First-principles data

Task: estimate the ωB97M-V without VV10//ωB97X-D3(BJ) result for gaseous Pt(C2H4)(CO)2 (name: dicarbonyl(ethylene)platinum).
Answer: permanent dipole moment (PDM) 0.69 D